Calculated properties

According to r²SCAN+rVV10, Rb5Nb2S4Br9 (Immm, No. 71) has a mean Rb Bader volume of 28.4 Å³, a mean Nb Bader volume of 12.4 Å³, a mean S Bader volume of 24.8 Å³ and a mean Br Bader volume of 38.3 Å³.
At the DFT (r2SCAN) level, Y2HfO5 (C2/c, No. 15) shows a mean Y Bader volume of 13.0 Å³, a mean Hf Bader volume of 10.0 Å³ and a mean O Bader volume of 15.4 Å³.
According to DFT (r2SCAN), Sc6Sb3As2Se (C2/m) has a mean Sc Bader volume of 11.7 Å³, a mean Sb Bader volume of 36.6 Å³, a mean As Bader volume of 31.7 Å³ and a mean Se Bader volume of 30.8 Å³.
According to DFT (r2SCAN), MgAu3Zn4 (Immm, No. 71) has a mean Mg Bader volume of 5.5 Å³, a mean Au Bader volume of 22.9 Å³ and a mean Zn Bader volume of 13.0 Å³.
According to DFT (r2SCAN), La2Rh4BiSb3 (P-4m2) has a mean La Bader volume of 22.8 Å³, a mean Rh Bader volume of 21.3 Å³, a mean Bi Bader volume of 23.1 Å³ and a mean Sb Bader volume of 23.0 Å³.
According to DFT (r2SCAN), La2MgNi9 (R3m, No. 160) has a mean La Bader volume of 19.3 Å³, a mean Mg Bader volume of 6.2 Å³ and a mean Ni Bader volume of 14.1 Å³.
At the r²SCAN+rVV10 level, C7H13InO2 (P-1, No. 2) shows a mean In Bader volume of 17.1 Å³, a mean H Bader volume of 6.8 Å³, a mean C Bader volume of 10.6 Å³ and a mean O Bader volume of 16.4 Å³.
At the r²SCAN+rVV10 level, Fr2Li2P2S6 (C2/m, No. 12) shows a mean Fr Bader volume of 43.5 Å³, a mean Li Bader volume of 3.9 Å³, a mean P Bader volume of 11.2 Å³ and a mean S Bader volume of 35.7 Å³.
According to r²SCAN+U, CsCrPuCl6 (C2, No. 5) has a mean Cs Bader volume of 40.0 Å³, a mean Cr Bader volume of 12.0 Å³, a mean Pu Bader volume of 20.8 Å³ and a mean Cl Bader volume of 34.2 Å³.
According to DFT (r2SCAN), Hf2ZrCu6 (P6/mmm) has a mean Hf Bader volume of 14.3 Å³, a mean Zr Bader volume of 14.3 Å³ and a mean Cu Bader volume of 15.2 Å³.
According to DFT (r2SCAN), Sc5GaAl4 (P4/mmm, No. 123) has a mean Sc Bader volume of 12.5 Å³, a mean Ga Bader volume of 25.3 Å³ and a mean Al Bader volume of 25.6 Å³.
According to r²SCAN+rVV10, K4I3Cl (Cmmm, No. 65) has a mean K Bader volume of 22.7 Å³, a mean I Bader volume of 60.7 Å³ and a mean Cl Bader volume of 44.6 Å³.